Simulation summary

| compound | space group | system | theory | electronic DOS in a window of about ±0.4 eV centered on the Fermi energy [states/eV per atom] |
|---|---|---|---|---|
| Pt2Ag | I4/mmm | Pd substituting for Pt, 1 in 18 | HSE06 | 0.765 |
| WNb2TaS8 | Imm2, No. 44 | - | r2SCAN+D3(BJ)-ATM | 0.527 |
| PdTi2Si2 | C2/m, No. 12 | neutral vacancy on the titanium sublattice (site 1 of 2), 30-site supercell | HSE06 | 0.422 |
| SnHfNb2S8 | P2/m | neutral S vacancy (next to 1 Nb and 2 Sn), 24-atom cell | r2SCAN+D3(BJ) | 0.371 |
| Al5Ga2Ca2 | P4/mmm, No. 123 | substitutional tin impurity at the gallium site, substituted fraction x = 1/8 | vdW-DF-cx | 0.337 |
| Nb3Ti4 | P2_1/m, No. 11 | - | HSE06 | 1.097 |
| Nb5Ta4 | P-3m1, No. 164 | - | r2SCAN+rVV10 | 1.326 |
| AlMoNbTi | P4mm, No. 99 | - | r2SCAN+SOC | 0.529 |
| Al6Ti7 | R-3m, No. 166 | neutral vacancy on the titanium sublattice (14-fold site), 52-site supercell | LDA | 0.915 |
| InSc4GeC2 | P-6m2, No. 187 | neutral vacancy on the germanium sublattice, 32-site supercell | PBEsol | 0.508 |
| ordered Hf0.5Zr0.5Ge | R-3m, No. 166 | neutral antisite zirconium on the hafnium sublattice, 28-site supercell | r2SCAN | 0.223 |
| ZnCoBa2N | P4/mmm, No. 123 | substitutional iridium impurity at the cobalt site, substituted fraction x = 1/6 | vdW-DF3-opt2 | 0.625 |
| PtRhCa6 | P-31c, No. 163 | - | MS-PBEl | 0.544 |
| Cu6PdPt | P4/mmm, No. 123 | - | HSE06 | 0.242 |
| CuGePSe | R3m | neutral Se-on-Cu antisite, 28-atom cell | HSEsol | 0.233 |
| TiTaCo5Pt | Pmm2 | V substituting for Ta, 1 in 4 | PBEsol | 1.058 |